Computed values

Q: What does r²SCAN+rVV10 give for MgCdPo2 (R3m)?
A: The formation energy per atom is -0.51 eV per atom.

Q: What does r²SCAN+rVV10 give for Rb₂PdVS₄ (Fddd, #70)?
A: The formation energy per atom is -1.10 eV per atom.